Simulation summary

Al(CH₃)₂Cl(ads) on Mo(321) | detailed balance with unit sticking on r²SCAN+rVV10//rev-vdW-DF2 (remark: the same calculation in rev-vdW-DF2 missed its lab check on binding energies; some starts fell apart, so it may be short-lived) | log10 of the thermal desorption rate constant k_des in s⁻¹ at 200 °C -14.3 | log10 of the thermal desorption rate constant k_des in s⁻¹ at 300 °C -8.5 | log10 of the thermal desorption rate constant k_des in s⁻¹ at 400 °C -4.5
CH₃CH₂OH(ads) on Ir(111) | detailed balance with unit sticking on optB88-vdW//rev-vdW-DF2 (remark: the same calculation in rev-vdW-DF2 missed its lab check on binding energies) | log10 of the thermal desorption rate constant k_des in s⁻¹ at 200 °C 8.4 | log10 of the thermal desorption rate constant k_des in s⁻¹ at 300 °C 9.8 | log10 of the thermal desorption rate constant k_des in s⁻¹ at 400 °C 10.7
TaCp(CO)4 adsorbed on Al-terminated Al3Ta(110) | detailed balance with unit sticking on rev-vdW-DF2 (remark: this method missed its lab check on binding energies) | log10 of the thermal desorption rate constant k_des in s⁻¹ at 200 °C 9.7 | log10 of the thermal desorption rate constant k_des in s⁻¹ at 300 °C 11.2 | log10 of the thermal desorption rate constant k_des in s⁻¹ at 400 °C 12.3
AlClF₂ adsorbed on IrAl(110) exposing both Al and Ir atoms | detailed balance with unit sticking on rev-vdW-DF2 (remark: this method missed its lab check on binding energies) | log10 of the thermal desorption rate constant k_des in s⁻¹ at 200 °C -5.2 | log10 of the thermal desorption rate constant k_des in s⁻¹ at 300 °C -1.3 | log10 of the thermal desorption rate constant k_des in s⁻¹ at 400 °C 1.4
molecularly adsorbed H(acac) on Ru(101̄1), Hacac: acetylacetone (enol) | detailed balance with unit sticking on rev-vdW-DF2 (remark: this method missed its lab check on binding energies) | log10 of the thermal desorption rate constant k_des in s⁻¹ at 200 °C -3.0 | log10 of the thermal desorption rate constant k_des in s⁻¹ at 300 °C 1.0 | log10 of the thermal desorption rate constant k_des in s⁻¹ at 400 °C 3.7
CH3C(CH2)NCCH2 adsorbed on Si-terminated CoSi2(111) | detailed balance with unit sticking on r²SCAN+rVV10//rev-vdW-DF2 (remark: the same calculation in rev-vdW-DF2 missed its lab check on binding energies) | log10 of the thermal desorption rate constant k_des in s⁻¹ at 200 °C -9.1 | log10 of the thermal desorption rate constant k_des in s⁻¹ at 300 °C -4.2 | log10 of the thermal desorption rate constant k_des in s⁻¹ at 400 °C -0.8
TiCl4 adsorbed on Al-terminated γ-TiAl(110) | detailed balance with unit sticking on optB88-vdW//rev-vdW-DF2 (remark: the same calculation in rev-vdW-DF2 missed its lab check on binding energies) | log10 of the thermal desorption rate constant k_des in s⁻¹ at 200 °C -8.4 | log10 of the thermal desorption rate constant k_des in s⁻¹ at 300 °C -4.0 | log10 of the thermal desorption rate constant k_des in s⁻¹ at 400 °C -0.9
Si₂Cl₆ on Si-terminated NbSi₂(101̄2) | detailed balance with unit sticking on optB88-vdW//rev-vdW-DF2 (remark: the same calculation in rev-vdW-DF2 missed its lab check on binding energies) | log10 of the thermal desorption rate constant k_des in s⁻¹ at 200 °C 10.6 | log10 of the thermal desorption rate constant k_des in s⁻¹ at 300 °C 11.6 | log10 of the thermal desorption rate constant k_des in s⁻¹ at 400 °C 12.3